Computed values

compound & space group & case & method & Curie-Weiss temperature by the force theorem [K] & magnon bandwidth by the force theorem [meV] & spin-wave stiffness by the force theorem [meV Å²] \\
\hline
hexagonal SrMn₄Bi₅ & P-6m2, hexagonal & transition: Curie & PBE force theorem & 597 & 113 & 329 \\